Simulation summary

According to rev-vdW-DF2, WSeTe (Pnnm) has a length of lattice vector a of 5.890 Å, a b-axis length of 13.77 Å, a c-axis length of 3.417 Å, a density of 9.354 g/cc and a mean nearest-neighbor separation of 2.608 Å.
According to r²SCAN, a 2D sheet of NiO₃P (on the lattice of TiPO3) has an E$_{vac}$ − E$_{CBM}$ of 5.46 eV.